Calculated properties

compound & symmetry & case & method & remark & result \\
\hline
Mg$_{2}$SiSe$_{4}$ & I$\bar{4}$2m & - & DFT (PBEsol) & - & Hill shear modulus 11.33 GPa; Young's modulus (Voigt–Reuss–Hill average) 30.09 GPa; single-crystal elastic constant C11 46.49 GPa; single-crystal elastic constant C12 18.30 GPa; single-crystal elastic constant C13 25.84 GPa \\
BaAgGa3 & I4mm & +0.8% biaxial strain in the (001) plane & r2SCAN meta-GGA & - & strain along the (001) plane normal -0.735 % \\
Zn$_{2}$AuTi & P4/mmm & - & MACE-MPA-0 (machine-learned potential) & - & Hill shear modulus 46.01 GPa; Young's modulus (Voigt–Reuss–Hill average) 122.2 GPa; single-crystal elastic constant C11 152.8 GPa; single-crystal elastic constant C12 102.0 GPa; single-crystal elastic constant C13 99.99 GPa; single-crystal elastic constant C33 154.0 GPa \\
Ir$_{5}$Mo & P2/m & - & r2SCAN meta-GGA & - & near-Fermi-level density of states (DOS, window half-width ≈ 0.4 eV) 0.655 states/eV per atom \\
CuRu$_{2}$W & Ama2 & - & HSE06 hybrid DFT & - & near-Fermi-level density of states (DOS, window half-width ≈ 0.2 eV) 0.544 states/eV per atom \\
Pd10ZnAg & C2/m & - & HISS & - & calculated band-gap energy 0.00 eV \\
K$_{4}$IBrCl$_{2}$F$_{4}$ & Amm2 & -4.5% (001) biaxial strain, out-of-plane dimension fixed & GAM & - & mean high-frequency relative permittivity 2.720; directionally averaged long-wavelength refractive index 1.649 \\
NaK$_{3}$C$_{4}$N$_{4}$ & Fmm2 & - & DFT-LDA & - & V/N 18.7 A^3/atom \\
SrCaPd2Au8 & Imm2 & - & DFT-LDA & - & calculated band-gap energy 0.00 eV \\
PdNi$_{2}$S$_{4}$ & Cmmm & under an applied pressure of 6 GPa & PET-MAD-S 1.6 (machine-learned potential) & without LO-TO splitting & highest Γ-point phonon frequency 345 cm-1 \\
PdScMg$_{2}$ & F$\bar{4}$3m & - & vdW-DF3-opt1 & - & near-Fermi-level density of states (DOS, window half-width ≈ 0.2 eV) 0.871 states/eV per atom; mean carrier speed at the Fermi energy 3.546 10⁵ m/s \\
CoBa$_{3}$O$_{6}$ & C2/m & keeping the Ba$_{3}$IrO$_{6}$ lattice & DFT (PBEsol) & - & lowest optical phonon frequency at Γ (imaginary shown as negative) 66.30 cm-1 \\
Ag$_{2}$NaRbTe$_{2}$ & P$\bar{3}$m1 & - & DFT (PBEsol) & - & electron effective mass m* 0.06 m_0 \\
FeMgF$_{6}$ & R$\bar{3}$ & - & AM05 & - & spin polarisation near the Fermi level -100 %; maximum local spin moment 1.699 μ_B \\
SnMgSeO$_{6}$ & P312 & - & SevenNet-l3i5 (machine-learned potential) & without LO-TO splitting & highest Γ-point phonon frequency 640 cm-1 \\
ZnCu$_{2}$Sc$_{3}$ & P4/mmm & - & DFT (PBEsol) & - & V/N 17.0 A^3/atom \\
AlRhPt$_{2}$ & P4/mmm & - & HSE12 & - & bulk modulus K 256 GPa \\
AlTa & P$\bar{6}$m2 & - & DFT-LDA & - & single-crystal elastic constant C13 84.84 GPa; single-crystal elastic constant C33 336.0 GPa; single-crystal elastic constant C44 102.4 GPa; ν (Hill average) 0.270; longitudinal acoustic velocity (polycrystalline average) 5.289 km s⁻¹; S-wave velocity of the polycrystalline material 2.970 km s⁻¹ \\
MnP-type PdSi & Pnma & -2.4% uniaxial strain along [001] & MS0 & - & near-Fermi-level density of states (DOS, window half-width ≈ 0.2 eV) 0.240 states/eV per atom; energy difference ΔE with respect to the unstrained lattice 3.141 meV atom⁻¹; longitudinal stress in uniaxial tension (+) or compression (−) -3.021 GPa \\
HfPtSe3Te & P3m1 & - & rVV10 & - & single-crystal elastic constant C33 35.81 GPa; single-crystal elastic constant C44 13.25 GPa; ν (Hill average) 0.254 \\
LiRuF6 & P312 & - & DFT (PBEsol) & doubtful & electron effective mass m* 5.26 m_0 \\
Si$_{7}$C & Pmm2 & -2.4% [100] uniaxial strain & LAK & - & energy difference ΔE with respect to the unstrained lattice 6.763 meV atom⁻¹; longitudinal stress in uniaxial tension (+) or compression (−) -5.042 GPa \\
ZnGeO$_{3}$ & Amm2 & - & r2SCAN meta-GGA & - & distance from zinc to the furthest atom in its first coordination sphere 2.105 Å \\
ZnPt$_{2}$ScLa & I$\bar{4}$m2 & biaxially strained by -3% in the (001) plane & HSEsol & - & lowest optical phonon frequency at Γ (imaginary shown as negative) 78.00 cm-1 \\